When SrCd2Br6·8H2O (space group P21212, orthorhombic) is calculated with r2SCAN+rVV10, the average electron effective mass is 0.41 m_0.

We ran r2SCAN on ordered Fe3Ga0.5Al0.5 (space group P4/mmm, tetragonal) and found that its spontaneous magnetization is 1.75 T and its spin polarization P at the Fermi energy is -46 %.